MgHf₂N [Cmcm]
functional: DFT-PBEsol
D(E) averaged from about 0.2 eV below to about 0.2 eV above E_F: 0.513 states/eV per atom
Voigt–Reuss–Hill shear modulus: 68.14 GPa
Young's modulus (Voigt–Reuss–Hill average): 170.5 GPa
ν_H: 0.251
polycrystalline longitudinal sound velocity: 4.540 km/s
v_t (polycrystal): 2.617 km/s